Calculated properties

[r2SCAN] BeCd2Te3 (Cc): lowest Γ-point phonon frequency excluding acoustic modes (imaginary reported as negative) = 36.65 cm-1
[AM05] Sr2CuZn (R3m): lowest Γ-point phonon frequency excluding acoustic modes (imaginary reported as negative) = 67.35 cm-1
[PET-OMat-S (machine-learned potential)] HfZr2 (P6/mmm, No. 191): lowest Γ-point phonon frequency excluding acoustic modes (imaginary reported as negative) = 85.33 cm-1
[PBEsol] La2Bi (I4/mmm, No. 139): lowest Γ-point phonon frequency excluding acoustic modes (imaginary reported as negative) = 47.43 cm-1
[r2SCAN+D4] CuInSiS4 (I-4, No. 82), under biaxial strain of +0.5% in the (001) plane: lowest Γ-point phonon frequency excluding acoustic modes (imaginary reported as negative) = 85.13 cm-1, average high-frequency dielectric constant = 6.242, polarization-averaged long-wavelength refractive index = 2.498
[HSE06] Sr2CoZnO2Se2 (P3m1), -1.5% uniaxial strain along [11-20] (remark: not the ground state): lowest Γ-point phonon frequency excluding acoustic modes (imaginary reported as negative) = 52.86 cm-1
[r2SCAN+D3(BJ)-ATM] K3Ta2SbO9 (P-3m1, No. 164): lowest Γ-point phonon frequency excluding acoustic modes (imaginary reported as negative) = 160.5 cm-1, average high-frequency dielectric constant = 4.398, polarization-averaged long-wavelength refractive index = 2.097, birefringence (n_e − n_o) = -0.012
[MACE-MPA-0 (machine-learned potential)] CrAu5 (P4/mmm, No. 123) (remark: not the ground state): lowest Γ-point phonon frequency excluding acoustic modes (imaginary reported as negative) = 41.92 cm-1
[r2SCAN] KAgC2 (P4/mmm, No. 123): lowest Γ-point phonon frequency excluding acoustic modes (imaginary reported as negative) = 64.02 cm-1, average high-frequency dielectric constant = 3.302, polarization-averaged long-wavelength refractive index = 1.817, birefringence (n_e − n_o) = 0.474
[PBEsol] La2Rh4NiPdB2 (I4/mmm, No. 139): lowest Γ-point phonon frequency excluding acoustic modes (imaginary reported as negative) = 48.99 cm-1
[HSE06] Ta2CrFe (P4/mmm, No. 123) (remark: doubtful): lowest Γ-point phonon frequency excluding acoustic modes (imaginary reported as negative) = 97.79 cm-1
[r2SCAN] Ti6HfNb2In3 (Cmmm, No. 65), under biaxial strain of -2.4% in the (001) plane: lowest Γ-point phonon frequency excluding acoustic modes (imaginary reported as negative) = 26.53 cm-1
[PBEsol] SrCdH2O2F2 (Pm, No. 6): lowest Γ-point phonon frequency excluding acoustic modes (imaginary reported as negative) = 63.81 cm-1, average high-frequency dielectric constant = 2.766, polarization-averaged long-wavelength refractive index = 1.663
[rev-vdW-DF2] cuprous cyanide (CuCN) (P6mm, No. 183): lowest Γ-point phonon frequency excluding acoustic modes (imaginary reported as negative) = 198.8 cm-1
[PET-OMat-S (machine-learned potential)] Nb4Co (I4/m, No. 87), at the lattice parameters of Nb4Rh: lowest Γ-point phonon frequency excluding acoustic modes (imaginary reported as negative) = 114.0 cm-1
[r2SCAN] CaTlSbI4Br2 (C2, No. 5): lowest Γ-point phonon frequency excluding acoustic modes (imaginary reported as negative) = 18.82 cm-1, average high-frequency dielectric constant = 4.550, polarization-averaged long-wavelength refractive index = 2.133
[HSE06] Pb3Nb2O8 (R-3m): lowest Γ-point phonon frequency excluding acoustic modes (imaginary reported as negative) = -48.30 cm-1
[PBEsol] Lu2Se3 (P21/m): lowest Γ-point phonon frequency excluding acoustic modes (imaginary reported as negative) = 57.79 cm-1
[r2SCAN] potassium fluoroselenite (KSeO2F) (P21/m, No. 11): lowest Γ-point phonon frequency excluding acoustic modes (imaginary reported as negative) = 47.35 cm-1
[SevenNet-l3i5 (machine-learned potential)] HfAuAl (P63/mmc, No. 194): lowest Γ-point phonon frequency excluding acoustic modes (imaginary reported as negative) = -59.87 cm-1
[Tersoff (force field)] silicon dioxide (SiO2) (C2, No. 5): lowest Γ-point phonon frequency excluding acoustic modes (imaginary reported as negative) = 49.54 cm-1
[r2SCAN] Zr4O (Pm-3m, No. 221): lowest Γ-point phonon frequency excluding acoustic modes (imaginary reported as negative) = 156.8 cm-1
[r2SCAN+rVV10] MoNb2S6 (R-3, No. 148): lowest Γ-point phonon frequency excluding acoustic modes (imaginary reported as negative) = -112.2 cm-1
[PET-OMat-S (machine-learned potential)] lead(IV) oxide (PbO2) (C2/m, No. 12), +3% strain along the [010] axis, no transverse cell relaxation: lowest Γ-point phonon frequency excluding acoustic modes (imaginary reported as negative) = 69.60 cm-1